Calculated properties

When an adsorbed Mo monomer on clean TaN(100) (cubic, distorted) (without surface reaction) is calculated with r2SCAN+rVV10 (remark: this method missed its lab check; rests on an intact structure that is metastable against reacting with the surface; the slab's magnetism may be an artefact; a soft, vacancy-free slab, unlike the real crystal), the adsorption energy relative to the isolated gas-phase atom (positive = exothermic) is 2.83 eV.